Computed values

carbon-doped t-HfO2 (P42/nmc), anion-site dopant fraction 3.12%, compensating oxygen-vacancy fraction 3.12% of O sites, no external stress, supercell composition Hf32C2O60 by r2SCAN+rVV10 (remark: the tetragonal cell is distorted, and is tetragonal only on average) -> effective coordination number of Hf 6.6, mean bond length of Hf 2.139 Å, effective coordination number of O 3.4, mean bond length of O 2.138 Å, effective coordination number of C 4.0, mean bond length of C 2.186 Å